Task: estimate the optPBE-vdW result for NiMoAs<sub>2</sub> [#194].
Answer: N(E) within ~0.4 eV of E<sub>F</sub> 0.475 states/eV per atom

Q: What does AM05 give for HfRuGe [P-6m2]?
A: The N(E) within ~0.4 eV of E<sub>F</sub> is 0.662 states/eV per atom.

Q: What does PBEsol give for GdScCu4 [Pmma] (1 + 1 superlattice)?
A: The N(E) within ~0.4 eV of E<sub>F</sub> is 0.726 states/eV per atom, the spin polarization near E<sub>F</sub> is -6.82 %, the Hill-averaged shear modulus G<sub>H</sub> is 21.56 GPa, the E<sub>Hill</sub> is 60.29 GPa, the highest spin moment of any atom is 7.008 Bohr magnetons and the Poisson's ratio ν<sub>H</sub> in the Hill approximation is 0.398.

Q: What does PBEsol give for CsKTlGaPb<sub>2</sub> [#25] (1 + 1 superlattice)?
A: The N(E) within ~0.4 eV of E<sub>F</sub> is 0.340 states/eV per atom.

Task: estimate the PBEsol result for Mn<sub>2</sub>Fe<sub>4</sub>SiGe [#123] (2 + 2 superlattice).
Answer: N(E) within ~0.4 eV of E<sub>F</sub> 0.882 states/eV per atom, spin polarization near E<sub>F</sub> -18.85 %, highest spin moment of any atom 2.310 Bohr magnetons, E<sub>MCA</sub> (positive: easy axis, negative: easy plane) -0.074 meV atom⁻¹, magnetocrystalline anisotropy energy density (positive for an easy axis) -1.059 MJ/m³ and element-resolved orbital moment for the most magnetic element 0.019 Bohr magnetons

Task: estimate the vdW-DF-C09 result for Cu3Au-type ZrIr<sub>3</sub>.
Answer: N(E) within ~0.4 eV of E<sub>F</sub> 0.747 states/eV per atom

Task: estimate the MS0 result for Y3ZrRh4 [P4/mmm].
Answer: N(E) within ~0.4 eV of E<sub>F</sub> 0.524 states/eV per atom

Task: estimate the LDA result for niobium ditelluride (NbTe<sub>2</sub>) [#187].
Answer: N(E) within ~0.4 eV of E<sub>F</sub> 0.792 states/eV per atom